## CMo3N3Ta3 (P4mm, tetragonal), W replacing Mo (next to 2 N), substitution level 1/12
HSE06 results
density of states within about 0.4 eV of the Fermi energy: 0.300 states/eV per atom

## Ir3RhY2 (R-3m, rhombohedral), neutral Ir vacancy, 24 atoms/cell
rMS-RPBEl results
density of states within about 0.4 eV of the Fermi energy: 0.712 states/eV per atom

## Cd6SrZn4 (P-6m2, hexagonal)
PET-OMat-S (machine-learned potential) results
C44: 14.71 GPa
Hill-averaged Poisson ratio: 0.352
polycrystalline longitudinal elastic wave velocity vl: 3.080 km/s
transverse elastic wave velocity in the polycrystal: 1.472 km/s
Debye temperature from elastic constants: 175.8 K

## HfSb2 (I4/mcm, tetragonal)
PBEsol results
density of states within about 0.2 eV of the Fermi energy: 0.235 states/eV per atom
G_Hill: 55.07 GPa
polycrystalline Young's modulus (Hill): 139.5 GPa
C11: 192.5 GPa
C12: 56.83 GPa
C13: 65.24 GPa

## (010) Al3AsInP3 surface (Cm, monoclinic), 4.0 Å thin film
N12-SX results
calculated direct band gap: 2.988 eV

## TiVCl6 (C2/m), Zr substituting for V, 1 in 4
vdW-DF-cx results
remark: doubtful: it includes the strain energy of another functional's geometry
substitutional energy: -2.22 eV

## Au4NiY5 (P4/mmm, tetragonal)
r2SCAN results
density of states within about 0.2 eV of the Fermi energy: 0.596 states/eV per atom

## GaInPSb (I2_12_12_1, orthorhombic)
r2SCAN results
unit-cell edge length a: 5.989 Å
b: 6.009 Å
lattice parameter c: 12.01 Å

## H4IP (P4/nmm, tetragonal), 2D sheet, layer count 3
vdW-DF-C09 results
calculated direct band gap: 3.370 eV

## BiHfMg, thin (100)-oriented layer, approximately 11 Å in thickness, {110}-oriented in the parent tetragonal frame, aluminum in place of the outermost magnesium
LDA results
work function: 4.12 eV

## (001) GeHfTa surface (P4/nmm, tetragonal), 22.2 Å thin film
MGGAC results
density of states within about 0.2 eV of the Fermi energy: 0.683 states/eV per atom

## (11-20) MoN2Zn surface (P6_3/mmc, hexagonal), 5.8 Å thin film
SG4 results
remark: doubtful: it includes the strain energy of another functional's geometry
γ_surf: 2.74 J m⁻²

## Cd3Zn3S4Se2 (P1), neutral Se interstitial, 36-atom cell, from the pure elements
r2SCAN+rVV10 results
remark: doubtful: it includes the strain energy of another functional's geometry
E_f: 1.54 eV

## NbMo2Al12 (Cm)
r2SCAN results
ΔEf: -0.23 eV per atom

## CaMg2Y3 (P4/mmm), (110) surface, 10.6 Å film
HSE06 results
density of states within about 0.2 eV of the Fermi energy: 0.976 states/eV per atom

## CMo4N7Zr4 (Pm, monoclinic), neutral native N interstitial, 32 atoms/cell
GAM results
density of states within about 0.4 eV of the Fermi energy: 0.359 states/eV per atom

## I4SeTl2 (I4/mmm, tetragonal)
HISS results
electron effective mass m*: 0.46 m0

## Ca4CuIr (C2/c, monoclinic)
optB88-vdW results
density of states within about 0.4 eV of the Fermi energy: 0.537 states/eV per atom

## CuO3Sr2 (Immm, orthorhombic), Ag replacing Sr, substitution level 1/10
rev-vdW-DF2 results
density of states within about 0.4 eV of the Fermi energy: 0.102 states/eV per atom

## Ge7Si2Sn5 (R3m, rhombohedral), neutral H at an interstitial site, 42 atoms/cell
r2SCAN+D3(BJ)-ATM results
density of states within about 0.4 eV of the Fermi energy: 0.127 states/eV per atom

## TiIr2 (Cmmm), (010) surface, 11.8 Å film
PBEsol results
work function: 5.05 eV

## GaIn4N6Sc (P3, trigonal)
DD-RSH-CAM results
calculated largest gap near EF: 2.041 eV
calculated energy gap between occupied and unoccupied states: 2.041 eV

## orthorhombic SSn (Pnma, orthorhombic), Re replacing Sn, substitution level 1/16
B1WC results
net spin magnetic moment per cell: 1 μB
largest single-site spin moment (m_max): 0.915 μB

## Mg2O3V (C2/m, monoclinic)
PBEsol+U results
largest single-site spin moment (m_max): 2.551 μB